Computed values

CoPtPdAg (Pmmm)
functional: LDA (VWN)
magnetic moment: 0.65 μB per atom

HfSSe, freestanding sheet, +2.4% biaxial strain in its plane
functional: DFT (PBE)
energy relative to the unstrained cell: 12.20 meV/atom
mean in-plane stress, positive in tension: 1.962 N/m

orthorhombic ordered Ba0.5Sr0.5Hf0.5Zr0.5O3 (Pmmm), +1% uniaxial strain along [001]
functional: DFT (PBEsol)
theoretical band gap: 3.34 eV

monoclinic ordered MoS0.5Se0.75Te0.75 (Pm), -0.75% uniaxial strain along [100]
functional: DFT-LDA
density of states within about 0.4 eV of the Fermi level: 0.367 states/eV per atom

monoclinic ordered MnS0.5Te0.5 (Pm), +1.5% uniaxial strain along [100], other dimensions held
functional: DFT (PBE)
largest spin moment on one atom: 3.806 μB
energy relative to the unstrained cell: 1.120 meV/atom
uniaxial stress, positive in tension: 0.942 GPa

CuBr, sheet, on the lattice of CuI
functional: DFT-LDA
ionization energy: 5.44 eV

BeCo2O3 (Imm2)
functional: DFT (PBE)
remark: not the ground state
volume: 9.7 Å³ per atom

MgNi2O4 (Fddd), on the lattice of MgMn2O4
functional: DFT (PBE)
remark: doubtful: the gap is so narrow that the bands may be crossed or inverted
theoretical band gap: 0.10 eV

rhombohedral ordered PbSe0.5Te0.5 (R-3m), +1% biaxial strain in the (0001) plane
functional: DFT-LDA
lowest optical phonon at the zone centre (negative if imaginary): 12.34 cm⁻¹

rhombohedral RuNi (R-3m)
functional: revTPSS
remark: doubtful: it includes the strain energy of another functional's geometry
formation energy: 0.19 eV per atom

monoclinic ordered WSe1.5S0.5 (Cm), +3% biaxial strain in the (100) plane
functional: optB88-vdW
volume: 21.6 Å³ per atom

rhombohedral La2AlRuO6 (R-3)
functional: DFT (PBE)
spin polarisation near the Fermi level: -92.46 %
largest spin moment on one atom: 0.719 μB